First-principles data

1. AuCu (B2) at Cu richness 0: VASP (PBEsol) average work function 5.14 eV, spread of the work function Φ 22 meV, average surface stress τ_avg -1.60 N/m
2. AgZn (B2) for Zn richness = 0.32: GGA-PBE average work function 4.39 eV, spread of the work function Φ 97 meV, average surface stress τ_avg 1.13 N/m